GGA-PBEsol predicts that SnNbBa₂O₆ (space group P4/mmm, tetragonal) has a density of states N(E) averaged over approximately EF ± 0.2 eV of 0.298 states/eV per atom. GGA-PBE predicts that β-Hf has a density of states N(E) averaged over approximately EF ± 0.2 eV of 1.960 states/eV per atom and an average Fermi velocity of 3.884 10⁵ m/s. GGA-PBEsol predicts that BaAgNiP2 (space group I-4m2) has a density of states N(E) averaged over approximately EF ± 0.2 eV of 0.628 states/eV per atom. SCAN gives Nb₄AsP₃ (space group Pmm2, orthorhombic) (-2% biaxial strain parallel to (001)) a density of states N(E) averaged over approximately EF ± 0.2 eV of 0.149 states/eV per atom. GGA-PBEsol predicts that AlMg (space group R3̄m, rhombohedral) (ε_[11̄00] = +1%, uniaxial) has a density of states N(E) averaged over approximately EF ± 0.2 eV of 0.411 states/eV per atom, an average Fermi velocity of 11.81 10⁵ m/s, a strain energy of 0.463 meV per atom and a longitudinal stress in uniaxial tension (+) or compression (−) of 0.817 GPa. revPBE predicts that Ru2PtNiAl4 (space group P4/mmm) has a density of states N(E) averaged over approximately EF ± 0.2 eV of 0.274 states/eV per atom. LDA predicts that NbTaC₂ (space group R3̄m, rhombohedral) (lattice fixed to that of HfNbC₂) has a density of states N(E) averaged over approximately EF ± 0.2 eV of 0.361 states/eV per atom and an average Fermi velocity of 7.047 10⁵ m/s. rSCAN predicts that WCeSr₂S₆ (space group P4/mmm, tetragonal) (at 8 GPa) (remark: doubtful) has a density of states N(E) averaged over approximately EF ± 0.2 eV of 0.364 states/eV per atom and a largest on-site spin moment of 0.000 Bohr magnetons.